First-principles data

Task: estimate the r2SCAN result for triclinic AlN7O2Si5Sr (P1) (remark: signs depend on the cell's orientation).
Answer: SHG tensor component d13 -0.40 pm/V, SHG tensor component d33 0.13 pm/V, SHG tensor component d11 -0.11 pm/V and SHG tensor component d14 -0.04 pm/V

Task: estimate the r²SCAN+U result for trigonal BiCrO6Te (P-31c) (T = 600 K).
Answer: lattice component of thermal conductivity (κl) 3.3 W/m-K, isotopically pure lattice thermal conductivity 3.3 W/m-K, lattice thermal conductivity at a grain size of 100 nm 2.8 W/m-K, lattice thermal diffusivity 1.1 mm²/s, constant-volume heat capacity 2.97 MJ/(m³ K) and anharmonic linewidth/frequency (heat-capacity-weighted, %) 2.5

Task: estimate the r2SCAN result for tetragonal Ba3F12Y2 (P4/mbm).
Answer: low-frequency dielectric constant 13.3

Q: What does r²SCAN+rVV10 give for monoclinic ordered PtSe0.5S1.5 (C2/m) (T = 300 K)?
A: The heat-carrier mean free path (median) is 220 nm, the median vg of heat-carrying phonons is 2.8 km/s and the thermal-conductivity-weighted median phonon lifetime is 65 ps.

Q: What does r2SCAN give for orthorhombic Ca3InN3 (Cmcm)?
A: The averaged Ca self-IFC is 121 N/m, the averaged In self-IFC is 209 N/m and the averaged N self-IFC is 140 N/m.

Q: What does r2SCAN give for monoclinic Ca2Ta2O7 (calcium pyrotantalate) (C2/m)?
A: The specific heat at constant volume at 298 K is 0.379 J/(g K).

Task: estimate the r2SCAN result for tetragonal Ba2Ge2MgO7 (P-42_1m) (T = 300 K).
Answer: a-axis lattice thermal conductivity 2.8 W/m-K, phonon thermal conductivity along b 2.8 W/m-K and κph ∥ c 2.2 W/m-K

Q: What does r²SCAN+U+rVV10 and HSE06 give for Rb2CoI4 (P21/m)?
A: The electronic contribution to the dielectric constant is 3.24, the refractive index n is 1.80, the birefringence Δn is 0.026, the reflectance R (hν < Eg) is 0.082, the αel is 30.1 Å³ per formula unit and the maximum polar LO phonon wavenumber is 220 cm⁻¹.

Task: estimate the r²SCAN+SOC result for tetragonal Bi2O2Sr5 (P4/mmm) (remark: The undoped crystal's own electrons and holes change the coefficient by 10 μV/K or more up to 10¹⁸ per cm³ at 600 K and up to 10¹⁹ at 900 K, and the second set's often at heavier doping and lower temperature too. Those values hang on the gap, and on giving electrons and holes the same relaxation time. r2SCAN usually makes a gap too narrow. HSE06 gives these bands a gap of 0.63 eV).
Answer: Seebeck coefficient α at 300 K without doping 28 μV/K, Seebeck coefficient α at 600 K without doping -3 μV/K and Seebeck coefficient α at 900 K without doping -13 μV/K

Q: What does r²SCAN+SOC give for monoclinic Bi2SeTe2 (P2_1/m) (remark: The undoped crystal's own electrons and holes change the coefficient by 10 μV/K or more up to 10¹⁹ per cm³ at 300 K, up to 10²⁰ at 600 K and up to 10²¹ at 900 K, and the second set's often at heavier doping and lower temperature too. Those values, of which some even have their sign reversed, hang on the gap, and on giving electrons and holes the same relaxation time. r2SCAN usually makes a gap too narrow. HSE06 gives these bands a gap of 0.17 eV)?
A: The intrinsic σ/τ at 300 K is 0.61 ×10¹⁸ per Ω m s, the intrinsic σ/τ at 600 K is 4.2 ×10¹⁸ per Ω m s and the intrinsic σ/τ at 900 K is 10 ×10¹⁸ per Ω m s.

Task: estimate the r2SCAN result for monoclinic F11NaZnZr2 (C2/m) (remark: has imaginary modes).
Answer: most imaginary phonon frequency -69 cm⁻¹, highest lattice vibrational frequency 675 cm⁻¹ and highest Γ-point LO phonon wavenumber 675 cm⁻¹

Task: estimate the r2SCAN result for tetragonal Y2Ti2O5S2 (yttrium titanium oxysulfide) (I4/mmm) (remark: without LO-TO splitting).
Answer: highest phonon wavenumber at q = 0 (without LO–TO splitting) 886 cm⁻¹

Q: What does r2SCAN give for tetragonal Ba3O6Ti2 (I4/mmm)?
A: The mean atomic volume is 15.7 Å³ per atom.

Task: estimate the r²SCAN+SOC result for n-type carriers in hexagonal LaF3 (lanthanum(III) fluoride) (P6_3cm) (remark: The electrons are so heavy that they may hop rather than move in bands, which the calculation assumes).
Answer: thermoelectric power at 600 K and a carrier density of 1e+18 cm⁻³ -896 μV/K, thermoelectric power at 600 K and a carrier density of 1e+19 cm⁻³ -697 μV/K, thermoelectric power at 600 K and a carrier density of 1e+20 cm⁻³ -499 μV/K and thermoelectric power at 600 K and a carrier density of 1e+21 cm⁻³ -300 μV/K

Task: estimate the HSE06+SOC result for holes in cubic Sc2O3 (Ia-3).
Answer: (PF/τ)_max (300 K) 20 ×10¹⁰ W/(m K² s), (PF/τ)_max (600 K) 25 ×10¹⁰ W/(m K² s) and (PF/τ)_max (900 K) 26 ×10¹⁰ W/(m K² s)

Task: estimate the r²SCAN+rVV10 result for orthorhombic ordered Ba0.25Sr0.75S (Cmmm).
Answer: Ba phonon band center 99 cm⁻¹, Sr phonon band center 118 cm⁻¹ and S phonon band center 196 cm⁻¹

Q: What does HSE06 give for n-type carriers in NaCl-type praseodymium(III) nitride?
A: The (PF/τ)_max (300 K) is 8.3 ×10¹⁰ W/(m K² s), the (PF/τ)_max (600 K) is 22 ×10¹⁰ W/(m K² s) and the (PF/τ)_max (900 K) is 40 ×10¹⁰ W/(m K² s).

Task: estimate the r2SCAN result for tetragonal AsCoLi (P4/nmm).
Answer: Co–As nearest-neighbor distance 2.32 Å and Li–As nearest-neighbor distance 2.68 Å

Q: What does r2SCAN give for T′-phase samarium copper oxide (remark: 4f levels left out)?
A: The E_above_hull is 0.0 meV per atom, the ρ is 7.77 g/cm3 and the net non-4f magnetic moment is 0.00 μB per formula unit.

Task: estimate the r²SCAN+rVV10 result for K3InP2 (Ibam).
Answer: one-dimensional rms displacement of K atoms at 298 K 0.177 Å, one-dimensional rms displacement of In atoms at 298 K 0.115 Å and one-dimensional rms displacement of P atoms at 298 K 0.128 Å

Task: estimate the r2SCAN result for long-period superstructure ε-Cu3Sn (T = 300 K).
Answer: 3rd-order/2nd-order force ratio in percent for thermal displacements with classical statistics 23 and Γ_4ph as a percentage of Γ_total for heat-carrying phonons 13

Q: What does r²SCAN+U give for beta-manganese(IV) oxide (T = 600 K)?
A: The a-axis lattice thermal conductivity is 20 W/m-K, the phonon thermal conductivity along b is 20 W/m-K and the κph ∥ c is 38 W/m-K.

Task: estimate the r²SCAN+SOC result for n-type carriers in monoclinic Cu2Se3SiTeZn (Cm) (remark: The undoped crystal's own electrons and holes change the coefficient by 10 μV/K or more up to 10¹⁸ per cm³ at 900 K, and the second set's often at heavier doping and lower temperature too. Those values hang on the gap, and on giving electrons and holes the same relaxation time. r2SCAN usually makes a gap too narrow. HSE06 gives these bands a gap of 1.27 eV).
Answer: (PF/τ)_max (300 K) 3.6 ×10¹⁰ W/(m K² s), (PF/τ)_max (600 K) 14 ×10¹⁰ W/(m K² s) and (PF/τ)_max (900 K) 28 ×10¹⁰ W/(m K² s)

Q: What does r2SCAN give for α-gallium oxide hydroxide (Pnma)?
A: The O–H nearest-neighbor distance is 1.00 Å and the Ga–O nearest-neighbor distance is 1.93 Å.